Simulation summary

Compound & System & Method & Remark & Result \\
\hline
CoCl adsorbate on the Si termination of CoSi$_2$(111) with an existing CH$_3$ adlayer (5.4 CH$_3$ nm⁻²) & simulation cell of 1.12 nm² in the surface plane & optB88-vdW//rev-vdW-DF2 & the same calculation in rev-vdW-DF2 missed its lab check on clean surfaces; the surface itself rearranges & formation energy (reference species: Co(s), HCl(g), H$_2$(g)) -1.53 eV; ΔE$_{ads}$ relative to the clean surface (positive = weaker adsorption) -0.36 eV \\
SiH2CH3 adsorbed on Ni/Si-terminated NiSi(111) precovered with 1.9 acac per nm² & 1.54 nm² cell, acac: acetylacetonate & rev-vdW-DF2 & this method missed its lab check on clean surfaces & formation energy taking CH$_4$(g), SiH$_4$(g) and H$_2$(g) as reference states -0.56 eV \\
nitrogen incorporated in place of oxygen in an amorphous oxide of In, Ga and Zn in the atomic ratio 3:1:1 & oxygen position formerly bound to zinc (1.92 Å) and indium (2.06, 2.08 Å), electron chemical potential at the CBM, atomic references ½N$_2$ and ½O$_2$ & HISS & a learned potential made the glass; not checked against measurements, and a related check on crystals missed; one site in one model; includes a lasting rearrangement of the glass & energy required to form the defect in charge state +1 5.59 eV \\
substitutional In on an Hf site near the amorphous HfO$_2$/amorphous InGaZn$_4$O$_7$ interface & in a-HfO$_2$ at 0.6 Å from interface 2, site with 7 bonds to O, E$_F$ set at the a-InGaZn$_4$O$_7$ valence-band edge, against tetragonal In and hcp Hf phases & HISS & one site in one model; not converged with the cell's size; a hybrid's energy for a metal is a doubtful reference; not checked against measurements & formation energy of the +1 charge state 5.92 eV; formation energy of the 0 charge state 8.50 eV; formation energy of the -1 charge state 9.83 eV \\
an O vacancy near the interface of amorphous SiO2 on β-Ga2O3(-201) & 6.1 Å into the β-Ga2O3 from interface 1, at a site bonded to 4 Ga, Fermi level at the VBM of β-Ga2O3, against O2 molecules & hybrid DFT (HSE06) & one site in one model; not checked against measurements & formation energy of the +1 charge state 2.09 eV; formation energy of the 0 charge state 4.89 eV \\
Cu(CF3C(O)CC(CF3)O) adsorbed on Al/Cu-terminated θ-CuAl2(101) & - & rev-vdW-DF2 & this method missed its lab check & formation energy E$_f$ with respect to solid copper and gaseous H$_2$O, CH$_4$, HF and H$_2$ 8.43 eV \\
N_O substitutional defect near the Al$_2$O$_3$/Al$_{0.25}$Ga$_{0.75}$N(0001) interface & 0.7 Å into the amorphous Al2O3 from interface 1, the Ga face, (0001), of Al0.25Ga0.75N against Al2O3, at a site bonded to 2 Al + 1 Ga, Fermi level at the VBM of Al0.25Ga0.75N, against N2 molecules and O2 molecules & hybrid DFT (HSE06) & one site in one model; not checked against measurements & formation energy of the +2 charge state 3.18 eV; formation energy of the +1 charge state 3.76 eV; formation energy of the 0 charge state 5.10 eV; formation energy of the -1 charge state 7.54 eV \\
interstitial H near the HfO$_2$/GaN(0001) interface & 4.6 Å into amorphous HfO$_2$ from interface 2 (N face, (000$\bar{1}$), of GaN against HfO$_2$), bonded to 1 O at charge +1 and to 3 Hf at charge -1, E$_F$ at the GaN VBM, vs. H$_2$ molecules & hybrid DFT (HSE06) & one site in one model; not checked against measurements & formation energy of the +1 charge state -2.53 eV; formation energy of the -1 charge state 3.04 eV \\
CH$_3$CH$_2$CH adsorbed on the Ir(100) surface & - & r2SCAN+rVV10//rev-vdW-DF2 & the same calculation in rev-vdW-DF2 missed its lab check & E$_{form}$ using CH$_4$ gas and H$_2$ gas as references 1.38 eV \\
interstitial oxygen in amorphous indium gallium oxide (In:Ga = 1:5) & site hosting a peroxo group at defect charge 0, each O bound to two Ga (1.97, 2.01 Å for one and 1.92, 2.02 Å for the other), Fermi level at the bottom of the conduction band, with respect to 1/2 O$_2$ & HSE06 (relaxed in HSE06) & a learned potential made the glass; not checked against measurements, and a related check on crystals missed; one site in one model; includes a lasting rearrangement of the glass & energy required to form the defect in charge state -2 -1.97 eV \\
interstitial chlorine in amorphous gallium zinc oxide (Ga:Zn = 1:1) & at a site where it is a chloride anion at net charge -1, Cl bound to Zn neighbors at 2.34 and 2.34 Å, electron chemical potential at the CBM, μ_Cl = ½μ(Cl$_2$) & DD-PBE0 & a learned potential made the glass; not checked against measurements; one site in one model & energy required to form the defect in charge state -1 -1.74 eV \\
low-density a-InGaZnO$_4$ (5.53 g/cm³) with interstitial O & mean across sites, E$_F$ at CBM, reservoir ½O$_2$ & DFT (r2SCAN) & a learned potential made the glass; not checked against measurements, and a related check on crystals missed & energy required to form the defect in charge state -2 -1.22 eV \\
O vacancy near the amorphous HfO$_2$/amorphous Al$_2$O$_3$ interface & 4.1 Å into a-HfO$_2$ from interface 1, 3 Hf neighbors, E$_F$ = E$_{VBM}$(a-HfO$_2$), O$_2$ molecule reference & HISS & one site in one model; not converged with the cell's size; a lower structure may be missing; not checked against measurements & formation energy of the +2 charge state -0.75 eV \\
Ru(chd) adsorbed on Ru(10-15) precovered with 11.8 O per nm² & 1.35 nm² cell, chd: 1,3-cyclohexadiene & r2SCAN+rVV10//rev-vdW-DF2 & the same calculation in rev-vdW-DF2 missed its lab check on clean surfaces; the layer rearranges into a higher form than its reference, and a lower one may exist; the search may have missed a lower arrangement of the layer & formation energy (reference species: Ru(s), CH$_4$(g), H$_2$(g)) 5.81 eV \\
Al(N(CH3)2) adsorbed on Al/Co-terminated CoAl(110) precovered with 14.3 Al per nm² & 0.91 nm² cell & optB88-vdW//rev-vdW-DF2 & the same calculation in rev-vdW-DF2 missed its lab check on clean surfaces & formation energy relative to Al(s), CH$_4$(g), NH$_3$(g) and H$_2$(g) 0.50 eV; ΔE$_{ads}$ relative to the clean surface (positive = weaker adsorption) 0.64 eV \\
Mo(CH2CHCHCH2) adsorbed on Mo(110) precovered with 8.0 O per nm² & 1.12 nm² cell & rev-vdW-DF2 & this method missed its lab check on clean surfaces & formation energy (reference species: Mo(s), CH$_4$(g), H$_2$(g)) 4.48 eV \\
gallium vacancy near the interface of SiO$_2$ with the two polar faces of GaN & 1.2 Å into the GaN from interface 2, the N face, (000-1), of GaN against SiO2, at a site bonded to 4 N, Fermi level at the VBM of GaN, against α-Ga & HISS & one site in one model; the defect moves or rebonds away from this site; not converged with the cell's size; an unsure charge correction; a hybrid's energy for a metal is a doubtful reference; not checked against measurements & formation energy of the -3 charge state 13.14 eV \\
ZrCpCl adsorbed on Al-terminated D023-ZrAl3(110) & - & r2SCAN+rVV10//rev-vdW-DF2 & the same calculation in rev-vdW-DF2 missed its lab check & formation energy relative to Zr(s), CH$_4$(g), HCl(g) and H$_2$(g) 2.11 eV \\
cyclo[CCCHCHCH] adsorbed on Al/Cu-terminated η2-CuAl(001) (axes b < c < a) & - & r2SCAN+rVV10//rev-vdW-DF2 & the same calculation in rev-vdW-DF2 missed its lab check & E$_{form}$ using CH$_4$ gas and H$_2$ gas as references 6.45 eV \\
Si vacancy near the Si/Si$_{0.75}$Ge$_{0.25}$(001) interface, with the Si pseudomorphic & 2.0 Å into the Si from interface 1, at a site bonded to 4 Si, Fermi level at the VBM of Si0.75Ge0.25, against Si & HISS & one site in one model; not checked against measurements & formation energy of the -2 charge state 6.50 eV \\
O_N substitutional defect near the Al$_2$O$_3$/GaN(0001) interface & 3.5 Å into the GaN from interface 2, the N face, (000-1), of GaN against Al2O3, at a site bonded to 4 Ga, Fermi level at the VBM of GaN, against O2 molecules and N2 molecules & DFT (r2SCAN) & one site in one model; not checked against measurements & formation energy of the +1 charge state -3.65 eV \\
adsorbed N atom on the Si-terminated (10$\bar{1}$2) surface of TaSi$_2$ carrying 7.9 preadsorbed Si per nm² & simulation cell of 1.53 nm² in the surface plane & r2SCAN+rVV10//rev-vdW-DF2 & the same calculation in rev-vdW-DF2 missed its lab check on clean surfaces; the surface itself rearranges & E$_{form}$ using NH$_3$ gas and H$_2$ gas as references -0.20 eV; ΔE$_{ads}$ relative to the clean surface (positive = weaker adsorption) 0.24 eV \\
interstitial O atom in the vicinity of the a-HfO$_2$/a-In$_2$O$_3$ interface & 5.0 Å into the amorphous In$_2$O$_3$ layer from interface #2, charge-+2 geometry bonded to 2 In + 1 O, charge--2 geometry bonded to 3 In, E$_F$ at a-In$_2$O$_3$ VBM, against the O$_2$ molecule & HISS & one site in one model; the defect moves or rebonds away from this site; its depth differs with its charge; not checked against measurements & formation energy of the +1 charge state -0.92 eV \\
Ta(N(CH3)2) adsorbed on Al-terminated Al3Ta(110) precovered with 17.2 Al per nm² & simulation cell of 1.4 nm² in the surface plane & r2SCAN+rVV10//rev-vdW-DF2 & the same calculation in rev-vdW-DF2 missed its lab check on clean surfaces; the surface itself rearranges; an adsorbed state may be short-lived & formation energy relative to Ta(s), CH$_4$(g), NH$_3$(g) and H$_2$(g) 2.42 eV; ΔE$_{ads}$ relative to the clean surface (positive = weaker adsorption) -0.23 eV \\